Computed values

| Formula | Symmetry | Case | Theory | Remark | Result |
|---|---|---|---|---|---|
| rhombohedral NiGaO₃ | R3̄, No. 148 | - | HSE | doubtful: the run may have ended in a false, metastable or unconverged electronic or spin state | N(E) within ~0.2 eV of E_F 0.165 states/eV per atom; spin polarization near the Fermi level 100 %; largest on-site spin moment 1.195 μB |
| monoclinic NbRh | P2₁/m, No. 11 | - | optPBE-vdW | - | N(E) within ~0.2 eV of E_F 0.765 states/eV per atom; mean magnitude of the group velocity on the Fermi surface 4.515 10⁵ m/s |
| orthorhombic Y₂FeNiGe₄ | Amm2, No. 38 | (010) facet, t_film = 6.1 Å | HSE | - | N(E) within ~0.2 eV of E_F 0.345 states/eV per atom; spin polarization near the Fermi level 34.72 %; largest on-site spin moment 3.108 μB |
| rhombohedral SrIrZn₂ | R3̄m, No. 166 | - | DFT-LDA | - | N(E) within ~0.2 eV of E_F 0.562 states/eV per atom; mean magnitude of the group velocity on the Fermi surface 4.308 10⁵ m/s |
| tetragonal Sc₅Co₄Pd | P4/mmm, No. 123 | (101) facet, t_film = 9.1 Å | GGA-PBEsol | - | N(E) within ~0.2 eV of E_F 0.817 states/eV per atom |
| monoclinic ScAg₈Zn₂ | C2/m, No. 12 | (110) facet, t_film = 4.0 Å | optPBE-vdW | - | N(E) within ~0.2 eV of E_F 0.520 states/eV per atom |
| TaSnSe2 | P63/mmc | (11-20) surface, 6.8 Å film | r²SCAN | - | N(E) within ~0.2 eV of E_F 0.250 states/eV per atom |
| trigonal Ti₂TaMo₃ | P3m1, No. 156 | (112̄0) facet, t_film = 4.5 Å | HSE | - | N(E) within ~0.2 eV of E_F 1.210 states/eV per atom |
| monoclinic RhPt₂Pd₈ | C2/m, No. 12 | (110) facet, t_film = 11.2 Å | GGA-PBEsol | - | N(E) within ~0.2 eV of E_F 2.036 states/eV per atom |
| VP4 | C2/m | - | GGA-PBEsol | - | N(E) within ~0.2 eV of E_F 0.342 states/eV per atom |
| MoIr | - | (110)-oriented film, ~10 Å slab cut parallel to {100} of the cubic parent structure, with Cu occupying the outermost Ir sites | vdW-DF-cx | - | N(E) within ~0.2 eV of E_F 0.959 states/eV per atom |
| ZrPd2Sb | P63/mmc | (10-10) surface, 11.5 Å film | GGA-PBEsol | - | N(E) within ~0.2 eV of E_F 0.507 states/eV per atom |
| orthorhombic LaRhIn₂ | Cmcm, No. 63 | - | r²SCAN+SOC | - | N(E) within ~0.2 eV of E_F 0.404 states/eV per atom |
| monoclinic Y₃RhNi | P2₁/m, No. 11 | - | r²SCAN+rVV10 | - | N(E) within ~0.2 eV of E_F 0.728 states/eV per atom |
| Sr2NiCuP2 | P-6m2 | (11-20) surface, 9.9 Å film | GGA-PBEsol | - | N(E) within ~0.2 eV of E_F 0.500 states/eV per atom |
| monoclinic YNiAu | P2₁/c, No. 14 | (001) facet, t_film = 13.7 Å | r²SCAN | - | N(E) within ~0.2 eV of E_F 0.639 states/eV per atom |